Formula, Symmetry, Method, Maximum second-order NLO coefficient d with the second harmonic co-polarized with the 1064 nm pump [pm/V], Powder d_eff (λ = 1064 nm) [pm/V], Squared phase-matched non-linear coefficient over refractive index cubed at 1064 nm [pm²/V²]
Zr3GeO8, I-42m, "at 1064 nm, r2SCAN carried to HSE06's gap by Miller's rule", 3.41, 2.50, 0.47
Hf3TiO8, I-42m, "at 1064 nm, r2SCAN carried to HSE06's gap by Miller's rule", 1.21, 0.89, 0.10